Crystal  Symmetry  Theory  Result
FLaO4Te  C2/m  DFT (r2SCAN)  mean Bader charge (La) 2.35 e; mean Bader charge (Te) 3.23 e; mean Bader charge (O) -1.20 e; mean Bader charge (F) -0.78 e
Sr4PdPt  I41/amd  DFT (r2SCAN)  formation energy -0.57 eV per atom